Computed values

| crystal | space group | case | method | remark | result |
|---|---|---|---|---|---|
| Mg4RhPd2Ag | R-3m | - | LDA | - | density of states within about 0.4 eV of the Fermi level 0.399 states/eV per atom |
| InGaSSe | Pmn21 | - | LDA | doubtful: it includes the strain energy of another functional's geometry | formation energy -0.54 eV per atom |
| CsCl-type ruthenium aluminide | - | - | PBEsol | - | density of states within about 0.4 eV of the Fermi level 0.745 states/eV per atom |
| ordered Cd0.75Zn0.25Te0.75Se0.25 | Cm | - | optB88-vdW | - | hole mass (harmonic mean over directions) 0.148 m_e |
| CoNi3Cu2 | P-3m1 | (0001)-oriented surface, 6.1 Å thick film | PET-OMat-S (machine-learned potential) | - | surface energy 2.14 J/m² |
| tetradymite-type Bi2Se2Te | - | chlorine at the selenium position, 1/14 substitution | r2SCAN+D3(BJ) | - | lattice constant a 4.270 Å; lattice constant c 29.64 Å; mean distance from the doped site to its 3 nearest neighbours 2.971 Å; change in volume per atom 0.535 % |
| Rb3TaS2Se2 | Fmm2 | - | AM05 | - | formation energy -1.13 eV per atom |
| CaMg4Ag2 | P42/mnm | neutral Mg vacancy, 28-atom cell, from the pure elements | r²SCAN | - | formation energy 1.27 eV |
| Pd3Ni2 | C2/c | - | PBEsol | - | net magnetic moment 0.51 μB per atom |
| CdSn5Se6 | C2/m | (010)-oriented surface, 18.8 Å thick film | PBEsol | - | surface energy 0.38 J/m² |
| Pt3Te2 | R32 | (10-11)-oriented surface, 14.1 Å thick film | HSE06 | - | theoretical band gap 0.00 eV |
| RuPt5Pd4 | P4/mmm | (101)-oriented surface, 10.8 Å thick film | vdW-DF | doubtful | density of states within about 0.2 eV of the Fermi level 1.783 states/eV per atom |